Simulation summary

Compound, Space group, Case, Theory, Result
HfTiIr4Zn2, No. 123, "manganese substitutional on titanium, 1 out of 4", DFT-PBEsol, spin polarization around the Fermi energy 38.21 %; total spin moment per cell 3.529 Bohr magnetons; max. atomic spin moment ms 3.216 Bohr magnetons
ZrRhPdNi, Pmmm, "Zn substituting for Rh, 1 in 8", DFT-PBEsol, "unit-cell edge length a 3.845 Å; lattice constant b 3.826 Å; lattice parameter c 3.927 Å; doped-site bond distance d_avg, averaged over the 12 nearest neighbours 2.734 Å; volumetric strain based on volume per atom 0.082 %"